First-principles data

formula	space group	case	method	remark	result
Hf	P63/mmc	W on Hf's site at the I2 stacking fault on (0001)	RPBE on r²SCAN geometries	not checked against measurements; a lower structure may be missing	segregation energy at the site closest to the fault plane (negative = bound) -0.211 eV
protonolysis reaction ZrCl4(g) + CH3CH2OH(g) → Zr(CH3CH2O)Cl3(g) + HCl(g)	-	-	ωB97M-V//ωB97X-D3(BJ)	this method missed its lab check on transition metals' reaction enthalpies	enthalpy change of the reaction at 298 K -11.9 kJ mol⁻¹; molar Gibbs energy change on reaction at 100 °C and a pressure of 1 bar -14.9 kJ mol⁻¹; molar Gibbs energy change on reaction at 200 °C and a pressure of 1 bar -15.0 kJ mol⁻¹; molar Gibbs energy change on reaction at 300 °C and a pressure of 1 bar -15.0 kJ mol⁻¹; molar Gibbs energy change on reaction at 400 °C and a pressure of 1 bar -15.0 kJ mol⁻¹
Al(CH3)2Cl on the Al/Cu-terminated (101) facet of the θ phase of CuAl2	-	-	r²SCAN+rVV10//rev-vdW-DF2	the same calculation in rev-vdW-DF2 missed its lab check on binding energies	free energy of adsorption with harmonic vibrational contributions at 200 °C and 10 Pa -0.20 eV; free energy of adsorption with harmonic vibrational contributions at 300 °C and 10 Pa 0.06 eV; free energy of adsorption with harmonic vibrational contributions at 400 °C and 10 Pa 0.31 eV
O-site F dopant in amorphous InGaZnO (In/Ga/Zn = 2/3/1)	-	at an O position whose bonds measured 1.87 and 1.93 Å to Ga and 2.18 Å to In before the defect was introduced	DD-PBE0	a learned potential made the glass; not checked against measurements; one site in one model	(1+/1−) CTL below the CBM -0.80 eV
amorphous indium gallium zinc oxide with an atomic ratio of In:Ga:Zn = 1:1:4	-	O atom (bonded to 1 In and 3 Zn; 3.94 Å from the defect) at interstitial H (charge +1; as a hydroxyl; nearest metals Zn at 2.4 Å, Zn at 2.5 Å, Zn at 2.5 Å, Zn at 2.7 Å and In at 3.2 Å)	DFT (r2SCAN)	such values missed their lab check; a learned potential made the glass	nuclear quadrupole coupling constant C_Q of ¹⁷O -3.32 MHz; η (EFG) 0.60
C_Si close to the Si4O5N2–Si(001) interface	-	Si side of interface 1, d = 3.5 Å	TASK	one site in one model; shallow levels aren't counted	equilibrium charge state for any Fermi level position in the Si gap 0.00 e
monoclinic HfO2(-111) ALD starting surface with 2.3 terminal hydroxyls and 2.3 bridging hydroxyls (OH) per nm²	-	reaction O-Ti(OiPr)3* + H2O → O-Ti(OH)(OiPr)2* + iPrOH (co-reactant's ligand exchange; following O-H* + Ti(OiPr)4 → O-Ti(OiPr)3* + iPrOH; the grafted Ti is bonded to two O of the surface), surface cell area 1.31 nm²	rev-vdW-DF2//r²SCAN+rVV10	r2SCAN+rVV10 missed its lab check on barriers; the barrier may be largely the molecule's release from another site	Ea from the adsorbed state 1.49 eV; apparent activation energy (TS relative to the separated reactants) 0.36 eV; reverse activation barrier measured from the adsorbed final state 0.08 eV
4H-SiC(0001)–H (one H per topmost Si) after I substitution at 12.2 sites per nm²	-	surface unit cell of 0.98 nm²	HSE06//r²SCAN+rVV10	a rebuilt layer, which a real surface needn't reach; on the hexagonally stacked one of this polytype's two terraces; r2SCAN+rVV10 missed its lab check on level shifts	highest occupied state of the slab's upper half relative to the vacuum level -6.10 eV; local LUMO energy in the slab's upper half (vacuum level as zero) -4.83 eV
zircon-type hafnium silicate	-	Gd_Si defect, each chemical potential set to the energy per atom of the pure element	hybrid DFT (HSE06)	the guest's 4f shell is frozen; not checked against measurements	defect formation energy E^f for a mid-gap Fermi level 3.63 eV; thermodynamically stable charge state at EF = E_VBM + Eg/2 -1 e; E_f(q = +3, EF = E_VBM) 1.92 eV; E_f(q = +2, EF = E_VBM) 2.28 eV; E_f(q = +1, EF = E_VBM) 3.57 eV; E_f(q = 0, EF = E_VBM) 5.33 eV
CH3C(CH3)C(CH3)CH3 on Al/Ru-terminated RuAl(110)	-	-	detailed balance with unit sticking on optB88-vdW//rev-vdW-DF2	the same calculation in rev-vdW-DF2 missed its lab check on binding energies	log10 k_des(200 °C) in s⁻¹ 6.8; log10 k_des(300 °C) in s⁻¹ 8.9; log10 k_des(400 °C) in s⁻¹ 10.4
amorphous indium gallium zinc oxide with an atomic ratio of In:Ga:Zn = 5:1:6	-	O atom (bonded to 2 In and 1 Ga; 3.86 Å from the defect) at an O vacancy (charge 0; the missing O was bonded to 2 In and 2 Zn; nearest metals In at 1.7 Å, Zn at 1.7 Å, In at 2.4 Å, Zn at 2.7 Å and Zn at 3.1 Å)	DFT (r2SCAN)	not checked against measurements; a learned potential made the glass; with the core hole its sign may differ	initial-state O 1s binding energy relative to the average for oxygen in the defect-free film 0.05 eV; defect-induced initial-state shift in the O 1s binding energy of the same atom -0.04 eV
a shorted capacitor of wurtzite Al0.67Sc0.33N (0001) between Mo(110) electrodes	-	8 cation planes thick, ordered alloy with zigzag chains of the rarer cation, bcc Mo strained to fit the film, abrupt single-domain model, with Al in place of all the outermost cations at its top interface, polarized away from the top interface	RPBE on r²SCAN+rVV10 geometries	the same calculation in HSE06 missed its lab check	electron Schottky barrier height with polarization pointing away from the interface 0.84 eV; n-type Schottky barrier with polarisation pointing towards the interface 1.30 eV; φBp at the interface where P points from the electrode into the film 2.21 eV; depth of the valence-band maximum below the electrode Fermi level (P toward the interface) 1.75 eV
pristine Ir(111)	-	ordered monolayer of the alkyne C6H10 (R-C≡CH → RCC* + ½ H2, R = butyl), 4.49 molecules per square nanometre, with 2 in the computational cell	rev-vdW-DF2	this kind of calculation missed its lab check; such tilts were far too large	average tail tilt angle from the surface normal 38 deg
gaseous Y(NMe2)2(OH)	-	name: bis(dimethylamido)(hydroxo)yttrium	r²SCAN-D4//ωB97X-D3(BJ)	not checked against measurements	vertical ionization energy 6.81 eV; ionization energy (adiabatic) 6.62 eV; VEA 0.28 eV; AEA 0.51 eV; anion vertical detachment energy 0.65 eV
sinoite (disilicon dinitride oxide)	-	V_O-H_i complex, charge +1, atom: N with 3 Si at 1.69 to 1.75 Å, 2.6 Å from the defect	r²SCAN ΔSCF	such values missed their lab check; the H fills the vacancy	N 1s core-level binding energy shift from the defect-free crystal 0.97 eV; N 1s BE shift due to initial-state effects, relative to the perfect lattice 1.13 eV; final-state term of the N 1s CLS (referenced to the defect-free bulk) -0.16 eV
interstitial oxygen near the interface between amorphous Hf0.5Zr0.5O2 and the underlying amorphous SiO2	-	z = 1.2 Å into a-Hf0.5Zr0.5O2 (z = 0 at interface 1), nearest bonded atoms 3 Zr at q = +1 and 3 Zr at q = -2	TASK	one site in one model; one charge is only metastable; the glass itself may hold the carrier; includes a wider rearrangement of the stack; the defect moves or rebonds away from this site; not converged with the cell's size; the same calculation in HSE06 missed its lab check	thermodynamic charge-state transition energy (+1/0) measured from the valence band top of amorphous Hf0.5Zr0.5O2 -0.70 eV
silicon vacancy close to the interface between an Al2O3 overlayer and 4H-SiC(0001)	-	z = 5.9 Å on the 4H-SiC side of interface 1 (Si-face (0001) 4H-SiC against Al2O3), bonded to 4 C atoms	TASK	one site in one model; a metastable level in HSE06; the defect moves or rebonds away from this site; the same calculation in HSE06 missed its lab check	thermodynamic transition level ε(+1/-1) relative to the 4H-SiC valence band maximum 1.42 eV
substitutional Zr on the Ta site in amorphous Ru37Ta37N26	-	mean of the per-site values	DFT (r2SCAN)	a learned potential made the glass	net Bader charge of Zr 1.87 e; volume of the Bader basin of Zr 12.3 Å³; local magnetic moment of Zr 0 μB; first-neighbour distance of the Zr atom 2.14 Å
hexagonal gallium nitride	-	In_Ga-N_i complex, overall spin moment 1 μB when the defect charge is 0, 0 μB when it is -1	r²SCAN + one-dimensional multiphonon theory with HSE06 coupling	the pair isn't bound at some charges; other routes probably dominate; such values missed their lab check badly, and real capture can be far faster	direct nonradiative multiphonon hole capture cross section at T = 300 K, initial charge state -1 2.6e-20 cm²
rock-salt CaO with 8 Sr for Ca in 16 formula units	-	one quasi-random cell, stress-free, space group P1, pseudocubic axes a ≤ b ≤ c, single domain at 0 K and fixed strain	DFT-PBEsol	not checked against measurements	dielectric constant along a between fields of ±1 MV/cm 23.0; electric-field-induced polarisation at 1 MV/cm along the stiffer of the ±a directions 1.94 μC/cm²; ESD at 1 MV/cm along a (stiffer bias polarity) 0.97 J/cm³; induced polarization P_ind (1 MV/cm, E ∥ a, softer sense) 1.95 μC/cm²; Wst (1 MV/cm, E ∥ a, softer sense) 0.97 J/cm³
amorphous In-Ga-Zn oxide (In:Ga:Zn = 1:1:2)	-	Zn atom (bonded to 4 O and 1 H; to 4 O without the defect; 1.78 Å from the defect) at interstitial H (charge -1; as H on metal; nearest metals Ga at 1.7 Å, Zn at 1.8 Å, Zn at 2.3 Å, Ga at 2.4 Å and Ga at 3.5 Å)	DFT (r2SCAN)	such values missed their lab check; a learned potential made the glass; usually not the lowest form at this charge	⁶⁷Zn quadrupolar coupling constant C_Q 14.3 MHz; η (EFG) 0.64
reaction Hdmap* → dmap* + H* on Al-terminated NiAl(100)	-	Hdmap: 1-dimethylamino-2-propanol, dmap: 1-dimethylamino-2-propoxide	harmonic transition-state theory on optB88-vdW//rev-vdW-DF2	the same calculation in rev-vdW-DF2 missed its lab check on barriers	log₁₀ of the forward rate constant kf (s⁻¹) at 200 °C 13.0; log₁₀ of the forward rate constant kf (s⁻¹) at 300 °C 13.1; log₁₀ of the forward rate constant kf (s⁻¹) at 400 °C 13.1; log10 of the reverse rate constant in s⁻¹ at 300 °C, per site at unit coverages -2.9; reactive sticking coefficient at 300 °C (log10) 0.0
aqueous etch step in which H3PO4 breaks the Si-O bond of the Zr-silicate cluster SiF3-OZr(OH)3	-	3 extra explicit H2O, [etchant] = 1 M, associative pathway	r²SCAN-D4/SMD//B3LYP-D4	this method missed its lab check; rough, as its top isn't a saddle; the metal has fewer neighbors than in many solids, so may react far more easily than its film; the metal may hold too few waters; forms with a further bridge, which can be much lower, were left out	maximum Gibbs energy rise from the reactants or any minimum to a later transition state at 25 °C 57.1 kJ mol⁻¹; log10 of the Eyring rate constant per bond (s⁻¹) at 25 °C and 1 M etchant 2.8
m-ZrO2(-111) fluorinated to 18.0 F per nm²	-	reaction Zr(OH)3* + F* → Zr vacancy + ZrF(OH)3(g) at a top Zr atom (originally bonded to 6 F; already out on the surface, 6.4 Å from its lattice site), reconstructed surface, 1.33 nm² cell	ωB97M-V//r²SCAN+rVV10	not checked against measurements; a state may be metastable; includes a rearrangement of the surface; the surface has many rebuilt forms, and lower ones may exist; the surface is metastable, as it has a lower form	E_des of the etch product 3.61 eV
Hf(NH2)CpCl adsorbed on Hf/N-terminated HfN(100)	-	-	r²SCAN+rVV10//rev-vdW-DF2	the same calculation in rev-vdW-DF2 missed its lab check	formation energy w.r.t. Hf(s) + CH4(g) + HCl(g) + NH3(g) + H2(g) 0.34 eV
bare Rh(111) following bromine adsorption, 12.1 × 10¹⁴ cm⁻² Br added	-	surface unit cell of 0.75 nm²	r²SCAN+rVV10	a rebuilt layer, which a real surface needn't reach; r2SCAN+rVV10's magnetism here may be an artefact; this method missed its lab check on level shifts	work function 6.64 eV; work function shift with respect to the unmodified surface 1.40 eV
bixbyite In2O3	Ia-3	interstitial N, net spin 2 μB at charge +1 and 1 μB at charge 0	hybrid DFT (HSE06)	from an extrapolated curve; such values missed their lab check	structural relaxation energy of the q = 0 state from the atomic positions of the q = +1 state 1.27 eV; Huang–Rhys factor in charge state 0, starting from the geometry of charge state +1 31
Al3Zr	I4/mmm	free-standing 0.48 nm diameter [110] nanowire, D023 structure, 6 atoms per repeat, as Al4Zr2	PBEsol on rescaled r²SCAN geometries	-	maximum magnetic moment per atomic site 0.31 μB; lowest signed atom-resolved magnetic moment (positive along the largest moment) -0.01 μB; summed site magnetic moments Σm_i per 6-atom cell 0.64 μB
interfacial P in coherently matched Ir(111)/Ru(0001)	-	one solute per 0.77 nm² of interface, lattice-matched at 1:1 surface cells with a 0° twist, mismatch strain of 0.5% and 0.5% taken up by Ru	RPBE	not checked against measurements; an idealized interface, with no sites tried inside the Ru	segregation energy at the most stable site, relative to a substitutional site in bulk Ir (negative = favorable segregation) -0.05 eV
anatase titanium dioxide	-	Bi_Ti defect, charge 0, spin 1/2, about D2d symmetry, nucleus: Ti with 6 O at 1.93 to 1.97 Å, 3.17 Å from the atom with the most spin, mean of 4 alike	r²SCAN on HSE06 geometries	this charge is never the stable one	CQ(⁴⁷Ti) 15.3 MHz; N↑ − N↓ in the atom's Voronoi cell 0.016 electrons
Pd2Si (palladium silicide)	#189	B bound to the Si vacancy, energetically most favorable Si site, B adjacent to 9 Pd	PBEsol on rescaled r²SCAN geometries	not checked against measurements; includes the vacancy's move to another kind of site	interstitial B–vacancy binding energy without zero-point correction (positive = attractive) 2.16 eV; B–vacancy binding energy (relative to interstitial B, positive for attraction, with r2SCAN ZPE correction) 2.19 eV
h-BN	P63/mmc	C on B's site next to Si on B's site, at the measured lattice, charge +1, spin 1/2, about C1 symmetry, nucleus: Si with 3 N at 1.68 to 1.74 Å, part of the defect and with the most spin	PBEsol on HSE06 geometries	the isotropic part lacks core polarization	²⁹Si a_iso -842 MHz; A_dip(²⁹Si) (A∥ = A_iso + 2A_dip) -55.9 MHz